At the ωB97M-V/SMD//B3LYP-D4 level, the second transition state in the aqueous cleavage of the Ge-Ge bond of GeH2(GeH3)-GeH3 (a cluster model of germanium) by H3PO4 (3 further explicit waters, etchant at 1 mol/L, direct path with no adduct; at this point: H transfer) shows an IAO partial charge of the central Ge of 0.69 e and a partial charge on the leaving germanium from intrinsic atomic orbital analysis of -0.18 e. At the ωB97M-V/SMD//B3LYP-D4 level, the fifth transition state in the aqueous oxidation of the Ge-Si bond of Ge(SiH3)(OH)2-SiH3 (a cluster model of SiGe) by H2O2 with HF (3 further explicit waters, etchant at 1 mol/L, its parts already together, multistep oxidation; at this point: Ge-O forms and O-O breaks) shows an IAO partial charge of the central Ge of 0.48 e, a partial charge on the leaving silicon from intrinsic atomic orbital analysis of 1.07 e and a Wiberg index for the partially formed Ge-O bond of 0.20. At the ωB97M-V/SMD//B3LYP-D4 level, the sixth transition state in the aqueous oxidation of the Ge-Si bond of Ge(OH)2F-SiH3 (a cluster model of SiGe) by HO2⁻ (3 further explicit waters, etchant at 1 mol/L, multistep oxidation; at this point: Ge-O forms, O-O breaks and H transfer) shows an IAO partial charge of the central Ge of 0.98 e, a partial charge on the leaving silicon from intrinsic atomic orbital analysis of 1.03 e and a Wiberg index for the partially formed Ge-O bond of 0.33. At the ωB97M-V/SMD//B3LYP-D4 level, the second intermediate in the aqueous cleavage of the Ge-Si bond of Ge(GeH3)2(OH)-SiH3 (a cluster model of SiGe) by OH⁻ (3 further explicit waters, etchant at 1 mol/L, associative path; at this point: with the bond broken and a new group on the center) shows an IAO partial charge of the central Ge of 0.89 e and a partial charge on the leaving silicon from intrinsic atomic orbital analysis of -0.28 e. At the ωB97M-V/SMD//B3LYP-D4 level, the second intermediate in the aqueous oxidation of the Ge-Si bond of GeH(GeH3)(SiH3)-SiH3 (a cluster model of SiGe) by HO2⁻ (3 further explicit waters, etchant at 1 mol/L, multistep oxidation; at this point: with the bond broken and nothing in its place) shows an IAO partial charge of the central Ge of -0.47 e and a partial charge on the leaving silicon from intrinsic atomic orbital analysis of 1.00 e. According to ωB97M-V/SMD//B3LYP-D4, the third transition state in the aqueous cleavage of the Ge-Ge bond of Ge(GeH3)(OH)2-GeH3 (a cluster model of germanium) by OH⁻ with N(CH3)4⁺ (3 further explicit waters, etchant at 1 mol/L, its parts already together, associative path; at this point: H transfer) has an IAO partial charge of the central Ge of 1.31 e and a partial charge on the leaving germanium from intrinsic atomic orbital analysis of -0.07 e. According to ωB97M-V/SMD//B3LYP-D4, the intermediate in the aqueous cleavage of the Ge-Ge bond of GeH2(GeH3)-GeH3 (a cluster model of germanium) by water (helped by H3PO4) (3 further explicit waters, etchant at 1 mol/L, direct path with no adduct; at this point: with the bond broken and a new group on the center) has an IAO partial charge of the central Ge of 0.66 e, a partial charge on the leaving germanium from intrinsic atomic orbital analysis of -0.28 e and a WBI of the newly formed Ge–O bond of 0.60. At the ωB97M-V/SMD//B3LYP-D4 level, the Ge-Si scission intermediate (SiGe model cluster: GeH(SiH$_3$)$_2$-SiH$_3$, etchant: F⁻, solvent: water) (3 further explicit waters, etchant at 1 mol/L, direct path with no adduct; at this point: with the bond broken and a new group on the center) shows an IAO partial charge of the central Ge of 0.51 e and a partial charge on the leaving silicon from intrinsic atomic orbital analysis of -0.29 e.